Computed values

RPBE at r2SCAN's lattice gives Mg(Ga)–In(Ga) in wurtzite GaN (charge -1, Cs symmetry, local vibrational mode: the 2nd highest of 3, in a phonon gap) (remark: its lab check passed, but had no case like this) a harmonic wavenumber of 363 cm-1.
PBEsol ΔSCF on r2SCAN+rVV10 geometries gives an O atom (in a molecule with no bond to the surface; bonded to C; accepting 2 H bonds from O) of intact adsorbed acetic acid on OH-terminated α-quartz SiO2(0001) with 9.7 OH nm⁻² as geminal silanols (coverage 0.70 per nm²) (remark: its lab check passed, but had no case like this) a core-level O 1s binding energy (from the vacuum level of the adsorbate-free surface, calibrated to one measured line) of 538.65 eV and a core-level O 1s binding-energy shift (relative to the substrate's own line) of 0.67 eV.
RPBE gives Nb at the Σ5 symmetric tilt grain boundary on the (310) plane with [001] tilt axis in fcc Rh (one solute atom per 0.91 nm²) (remark: only its sign in r2SCAN was checked against measurements) a Rice-Wang change in the work of separation per solute atom (negative if embrittling) (solute at its most stable site on either fracture surface) of -0.14 eV.
HSE06 on r2SCAN+rVV10 geometries gives polar orthorhombic HfO2 (space group 29) with cation-site Sc at 6.25% and compensating O vacancies on 1.56% of the O sublattice ((001) film at -2% biaxial strain, one quasi-random Hf30Sc2O63 cell, uniform polarization reversal with oxygen crossing the cation planes, through Pbcm) a theoretical band gap (at the transition state) of 4.72 eV.
hybrid DFT (HSE06) predicts that V(N)–Sc(Al) in wurtzite AlN (charge 0, spin 1/2, about Cs symmetry, nucleus: N with 4 Al at 1.89 to 1.92 Å, 3.58 Å from the atom with the most spin, mean of 2 alike) has an isotropic ¹⁴N hyperfine coupling a of 5.70 MHz, an axial ¹⁴N hyperfine coupling b (A∥ = a + 2b) of 0.69 MHz, a quadrupole coupling eQVzz/h of ¹⁴N of 0.44 MHz, a field-gradient asymmetry η of 0.36, a net spin on the atom (in its Voronoi cell) of 0.014 electrons and a net s spin on the atom (in its PAW sphere) of 0.002 electrons.
transition-state theory on RPBE with r2SCAN+rVV10's prefactor gives an adsorbed Mn monomer on Cu(110) stretched biaxially by 3% (remark: not checked against measurements; the adatom is metastable, as it's lower once it enters or rearranges the surface; the prefactor is assumed, and may be tenfold off) a rate per path of exchange with a surface atom (25 °C) of 1.2e+09 s⁻¹, a rate per path of exchange with a surface atom (100 °C) of 5.1e+09 s⁻¹, a rate per path of exchange with a surface atom (250 °C) of 2.7e+10 s⁻¹ and a rate per path of exchange with a surface atom (400 °C) of 7e+10 s⁻¹.
DFT (r2SCAN) predicts that wurtzite ZnO with Na on 8.33% of the cation sites and Y on 8.33% of the cation sites (stress-free, one quasi-random Zn40Na4Y4O48 cell, uniform polarization reversal through the layered hexagonal structure) (remark: the same calculation in r2SCAN+rVV10 missed its lab check; real films switch at far lower fields) has an intrinsic coercive field from the path's steepest slope (forward) of 12.5 MV/cm and an intrinsic coercive field from the path's steepest slope (backward) of 11.7 MV/cm.
r2SCAN+rVV10 gives Sr5Ti4O13:Ba (Ruddlesden-Popper structure, 1 Ba in place of Sr per 2 f.u.) (stress-free, space group Amm2, the ideal Ruddlesden-Popper cell's axes a ≤ b) (remark: not checked against measurements; functionals disagree on whether it's polar; its symmetry isn't settled; includes local shifts around the defects) a mean polar displacement of Ti along a of 0.000 Å, a mean polar displacement of Ti along b of 0.000 Å, a mean polar displacement of Ti along c of 0.002 Å and an ionic polarization from formal charges of 0.6 μC/cm².
DFT-PBEsol predicts that the band of the bend of OH bonded to two Hf (the higher in wavenumber of 2 such; 2 modes per cell) at the reacting site before the step O-H* + SiCl4 → O-SiCl3* + HCl on hydroxylated m-HfO2(-111) with 2.3 terminal and 2.3 bridging OH groups per nm² (1.3 nm² cell) (remark: such values missed their lab check in r2SCAN+rVV10) has a harmonic wavenumber (intensity-weighted mean) of 1139 cm-1.
LAK on r2SCAN geometries predicts that a Zn atom (bonded to 4 O; 3.56 Å from the defect) at interstitial H (charge -1; as H on metal; nearest metals In at 1.8 Å, In at 2.2 Å, In at 2.8 Å, In at 3.0 Å and In at 3.3 Å) in amorphous In-Zn oxide (In:Zn = 5:1) (remark: such values missed their lab check; a learned potential made the glass; the structure isn't a minimum in HSE06; usually not the lowest form at this charge) has a quadrupole coupling C_Q of ⁶⁷Zn of -14.9 MHz.
RPBE on r2SCAN geometries gives the point defect Re(Si) in TiSi in #62 (rich limits set by the pure elements or spontaneous vacancies, ignoring other compounds) (remark: not checked against measurements) a solution energy (Ti-rich, Re from bulk Re) of 0.82 eV and a solution energy (Si-rich, Re from bulk Re) of 2.30 eV.
DFT (r2SCAN) gives V(Mo)–Cl(S) in molybdenite (MoS2) in #194 (2H polytype, at the measured lattice, charge -3) a Bader charge of S (one atom 2.4 Å from the defect's centre) of -0.61 e, a Bader charge of Mo (mean over 2 atoms 2.5 Å from the defect's centre) of 1.29 e, a Bader charge of S (mean over 2 atoms 2.6 Å from the defect's centre) of -0.60 e, a Bader charge of S (one atom 3.3 Å from the defect's centre) of -0.67 e, a Bader charge of S (one atom 3.4 Å from the defect's centre) of -0.68 e and a Bader charge of Mo (mean over 2 atoms 3.5 Å from the defect's centre) of 1.27 e.